According to r2SCAN+SOC, Cl substituting for S (site 2 of 3) in Sc5GeS5 (space group C2/m) (1 in 20) has a N(E) within ~0.4 eV of E$_{F}$ of 0.250 states/eV per atom.

At the r²SCAN level, neutral H at an interstitial site in HgFeC$_{4}$N$_{4}$S$_{4}$ (space group I-4) (28 atoms/cell) shows a N(E) within ~0.4 eV of E$_{F}$ of 0.128 states/eV per atom, a spin polarisation of the electronic states near the Fermi level of -99.51 %, a total spin moment m$_{s}$ of the cell of 9 Bohr magnetons and a maximum local spin moment of 3.764 Bohr magnetons.

At the rMS-RPBEl level, La$_{4}$AsTe$_{3}$ (space group R-3m) shows a N(E) within ~0.4 eV of E$_{F}$ of 0.546 states/eV per atom.

At the r²SCAN level, Cd incorporated on the Zn sublattice in Zr$_{4}$ZnInC$_{2}$ (space group P-6m2) (1 of 4 replaced) shows a N(E) within ~0.4 eV of E$_{F}$ of 0.508 states/eV per atom.

According to HLE17, a neutral native Al interstitial in Al$_{4}$NAs$_{3}$ (space group C2) (48 atoms/cell) has a N(E) within ~0.4 eV of E$_{F}$ of 0.064 states/eV per atom.

At the r²SCAN level, Ta incorporated on the Cr sublattice in cubic Laves phase TiCr$_{2}$ (1 of 16 replaced) shows a N(E) within ~0.4 eV of E$_{F}$ of 0.660 states/eV per atom.

At the vdW-DF2 level, Sn incorporated on the Ga sublattice (4-fold site) in La$_{2}$Au$_{4}$AgGa$_{3}$ (space group C222) (1 of 9 replaced) shows a N(E) within ~0.4 eV of E$_{F}$ of 0.595 states/eV per atom.

At the HSE level, Ca$_{2}$CuO$_{3}$ (space group Immm) shows a N(E) within ~0.4 eV of E$_{F}$ of 0.088 states/eV per atom.

According to GGA-PBEsol, Fe incorporated on the Sn sublattice in ζ′-Au$_{5}$Sn (1 of 4 replaced) (remark: doubtful) has a N(E) within ~0.4 eV of E$_{F}$ of 0.425 states/eV per atom and a total spin moment m$_{s}$ of the cell of 3.333 Bohr magnetons.

At the OFR2 level, Mg$_{3}$TaIr$_{4}$ (space group P4/mmm) shows a N(E) within ~0.4 eV of E$_{F}$ of 0.252 states/eV per atom.

According to SOGGA11, Y$_{2}$Pd$_{5}$PtSi (space group Cm) has a N(E) within ~0.4 eV of E$_{F}$ of 0.333 states/eV per atom.

According to LDA, a neutral native Si interstitial in CoNi$_{3}$Si$_{8}$ (space group Cmmm) (24 atoms/cell) has a N(E) within ~0.4 eV of E$_{F}$ of 0.293 states/eV per atom.

According to r²SCAN, Sr$_{2}$PdCuAs$_{2}$ (space group P-6m2) (remark: doubtful) has a N(E) within ~0.4 eV of E$_{F}$ of 0.262 states/eV per atom.

According to SOGGA, V$_{3}$Ni (space group Pm-3n) has a N(E) within ~0.4 eV of E$_{F}$ of 1.338 states/eV per atom.

According to AM05, Ba incorporated on the La sublattice in Rb$_{2}$LaOsO$_{6}$ (space group Fm-3m) (1 of 4 replaced) has a N(E) within ~0.4 eV of E$_{F}$ of 0.384 states/eV per atom.

At the PBEsol+U level, S incorporated on the N sublattice in UNCl (space group P4/nmm) (1 of 8 replaced) (remark: doubtful) shows a N(E) within ~0.4 eV of E$_{F}$ of 0.116 states/eV per atom and a spin polarisation of the electronic states near the Fermi level of 98.78 %.